With PBEsol ΔSCF on HSE06 geometries, we obtain for a Si atom (bonded to 2 O at 1.64 to 1.67 Å and 2 Si at 2.33 to 2.38 Å; 2.4 Å from the defect's centre; 0.8 Å into the Si from the interface) at a Si vacancy (charge -1; spin moment 1 μB; 1.0 Å into the Si from the interface) in a stack of SiO2 on Si(110) (remark: atoms' shifts narrowly missed their lab check; one small model of the interface; the mean of any spin-split line; the frozen core made Si's shifts 12% too large in test molecules) a ΔBE(Si 2p) vs. the interior mean of defect-free Si of 1.24 eV.

With PBEsol ΔSCF on HSE06 geometries, we obtain for a Si atom (bonded to 1 F at 1.59 Å and 3 C at 1.84 to 1.89 Å; bonded to the added F; 0.4 Å into the 4H-SiC from the interface) at a Si dangling bond (backed by three C) with added F (charge 0; 0.3 Å into the amorphous SiO2 from the interface) in a stack of SiO2 on (1-100)-oriented SiC (4H polytype) (remark: atoms' shifts narrowly missed their lab check; one small model of the interface; the frozen core made Si's shifts 12% too large in test molecules) a Si 2p chemical shift relative to the same atom in the absence of the defect of 0.86 eV, a Si 2p core-level shift in the initial-state approximation, with respect to the same atom in the absence of the defect of 0.70 eV and a final-state contribution to the Si 2p core-level shift relative to the same atom without the defect of 0.16 eV.